Simulation summary

Within r2SCAN, Pd3Au2SnAs2 (space group #8) (remark: doubtful: it relaxed to a cell whose proportions differ from the given one's by over 8%) is found to have a V/N of 18 Å3/atom.

Within r2SCAN, Sc2Ge2O7 (space group Fd-3m) is found to have a V/N of 10 Å3/atom.

Pd2AgAuZn (space group #63) was studied in HSEsol, where its V/N equals 15 Å3/atom.

Zr3MoW (space group Cmcm) was studied in PET-MAD-S 1.6 (machine-learned potential), where its V/N equals 20 Å3/atom.